First-principles data

Crystal	Symmetry	Case	Functional	Remark	Result
TiNiAl₅	No. 160	-	DFT (PBEsol)	-	density of electronic states g(E) within roughly 0.4 eV on either side of the Fermi level 0.538 states/eV per atom
AgCuAl₆	No. 225	neutral Ag vacancy, calculated in a cell of 32 atoms	DFT (PBEsol)	doubtful	density of electronic states g(E) within roughly 0.4 eV on either side of the Fermi level 0.383 states/eV per atom
Ba₂IrCu	No. 160	Cu-site Pt, 1 of 7 replaced	MVS	-	density of electronic states g(E) within roughly 0.4 eV on either side of the Fermi level 0.632 states/eV per atom
MgPd₄Zn₃	No. 123	neutral Mg vacancy, calculated in a cell of 32 atoms	DFT (PBEsol)	-	density of electronic states g(E) within roughly 0.4 eV on either side of the Fermi level 0.227 states/eV per atom
Pt3TeS3Se2	P3m1	Sb substituting for S (site 1 of 3), 1 in 12	MS0	-	density of electronic states g(E) within roughly 0.4 eV on either side of the Fermi level 0.198 states/eV per atom
Ti3NbPt12	P4/mmm	-	DFT (r2SCAN)	-	density of electronic states g(E) within roughly 0.4 eV on either side of the Fermi level 0.925 states/eV per atom
TaW5Mo2	I4/mmm	neutral Mo-on-Ta antisite, 32-atom cell	MS-PBEl	-	density of electronic states g(E) within roughly 0.4 eV on either side of the Fermi level 0.447 states/eV per atom
Ta₄W₃Ir	No. 47	Ta-site Zr (next to 2 Ir and 6 W), 1 of 16 replaced	DFT (PBEsol)	-	density of electronic states g(E) within roughly 0.4 eV on either side of the Fermi level 0.535 states/eV per atom
Cr₃Ge	No. 223	-	HSEsol	-	density of electronic states g(E) within roughly 0.4 eV on either side of the Fermi level 0.506 states/eV per atom
Ca₄Ir	No. 221	neutral Ca vacancy (12-fold site), calculated in a cell of 40 atoms	r2SCAN+SOC	-	density of electronic states g(E) within roughly 0.4 eV on either side of the Fermi level 0.604 states/eV per atom
Ba₅Al₅P	No. 187	Ba-site Y (9-fold site), 1 of 15 replaced	rev-vdW-DF2	-	density of electronic states g(E) within roughly 0.4 eV on either side of the Fermi level 0.443 states/eV per atom
Ca₄Ti₄O₁₁	No. 6	neutral interstitial Li atom, calculated in a cell of 38 atoms	SOGGA11	-	density of electronic states g(E) within roughly 0.4 eV on either side of the Fermi level 0.287 states/eV per atom; M_tot per cell 0.000 μB; largest local magnetic moment (spin contribution) 0.000 μB
NiAuSn₈Sb₁₀	No. 65	-	DFT (PBEsol)	-	density of electronic states g(E) within roughly 0.4 eV on either side of the Fermi level 0.551 states/eV per atom; Voigt–Reuss–Hill shear modulus 21.28 GPa; Young's modulus E in the Hill approximation 57.30 GPa; VRH Poisson's ratio 0.346; vL (polycrystal) 3.457 km/s; isotropic aggregate VS 1.676 km/s
beta1-Cu₃Al	No. 225	Al-site Ir, 1 of 8 replaced	DFT (r2SCAN)	-	density of electronic states g(E) within roughly 0.4 eV on either side of the Fermi level 0.275 states/eV per atom
Hf₆Zr₂CN₇	No. 47	-	DFT (PBEsol)	-	density of electronic states g(E) within roughly 0.4 eV on either side of the Fermi level 0.274 states/eV per atom
NbWMo₂Te₈	No. 6	Te-site Sb (site 7 of 8), 1 of 32 replaced	r2SCAN+D3(BJ)-ATM	-	density of electronic states g(E) within roughly 0.4 eV on either side of the Fermi level 0.335 states/eV per atom
LaPt₂Ag₃	No. 191	La-site Sr, 1 of 6 replaced	hybrid DFT (HSE06)	-	density of electronic states g(E) within roughly 0.4 eV on either side of the Fermi level 0.269 states/eV per atom
Zr₅Sb₃As	No. 193	Sb-site Bi, 1 of 12 replaced	DFT (r2SCAN)	-	density of electronic states g(E) within roughly 0.4 eV on either side of the Fermi level 0.533 states/eV per atom
Ba₄Pd₃	No. 220	neutral Ba vacancy, calculated in a cell of 28 atoms	DFT (r2SCAN)	-	density of electronic states g(E) within roughly 0.4 eV on either side of the Fermi level 0.504 states/eV per atom
Y6Au5Sn	Cmmm	-	DFT (PBEsol)	-	density of electronic states g(E) within roughly 0.4 eV on either side of the Fermi level 0.720 states/eV per atom
ZnGa₃Al₁₂	No. 123	-	DFT (LDA)	doubtful	density of electronic states g(E) within roughly 0.4 eV on either side of the Fermi level 0.419 states/eV per atom
GeSiC₃	No. 8	neutral C vacancy (site 3 of 6), calculated in a cell of 30 atoms	hybrid DFT (HSE06)	-	density of electronic states g(E) within roughly 0.4 eV on either side of the Fermi level 0.087 states/eV per atom
Zr₂Pd₉Ge	No. 123	neutral antisite Ge on the Pd sublattice (site 2 of 4), calculated in a cell of 24 atoms	DFT (r2SCAN)	-	density of electronic states g(E) within roughly 0.4 eV on either side of the Fermi level 0.486 states/eV per atom
SrPd₁₂	No. 71	Pd-site Cu (site 2 of 3), 1 of 24 replaced	hybrid DFT (HSE06)	-	density of electronic states g(E) within roughly 0.4 eV on either side of the Fermi level 0.805 states/eV per atom